Computed values

At the r2SCAN+D3(BJ) level, TiGeN2O (space group Cc, monoclinic) (remark: doubtful: it includes the strain energy of another functional's geometry) shows a ΔE_mix vs. Cmc21 Ge2N2O and Cmc21 Ti2N2O of 34.49 meV per atom.